Calculated properties

According to PET-OMAD-S (machine-learned potential), substitutional Mg on the In site (Mg_In) (site 3 of 4) in In4Ga2AlP7 (R3m) (1 out of 12) has an energy of substitution of 0.01 eV. At the MGGAC level, a (100)-oriented film of HfNbAg (~8 Å thick) shows a work function of 3.72 eV.